With r²SCAN+rVV10, we obtain for H/Si(111), coverage 5.2 H nm⁻², adsorbed on the clean 2×2 adatom/rest-atom reconstruction (1.53 nm² surface cell) (remark: a rebuilt layer, which a real surface needn't reach) a number of severed backbonds in the slab cell of 7.